First-principles data

Formula  Case  Functional  Remark  log10 of the forward rate constant (s⁻¹) from the ZPE-corrected barrier at 125 °C  log10 of the forward rate constant (s⁻¹) from the ZPE-corrected barrier at 400 °C
O vacancy in the interface region of SiO$_{2}$ on Si(001), model 2  1.4 Å into the amorphous SiO2 from interface 1, total charge 0, reaction: Si-Si + H2O → Si-OH + H-Si  r2SCAN+rVV10 + transition-state theory with a kT/h prefactor  one path at one site in one model; the reactants have a lower arrangement; not checked against measurements  -3.2  3.6